Calculated properties

AlNbO4 (aluminum niobium oxide) in No. 216 by HSE06 (remark: without LO-TO splitting) → highest phonon wavenumber at q = 0 (without LO–TO splitting) 1059 cm⁻¹
F1 Pd1 S2 in No. 20 by SevenNet-0 (machine-learned potential) (remark: without LO-TO splitting) → highest phonon wavenumber at q = 0 (without LO–TO splitting) 442 cm⁻¹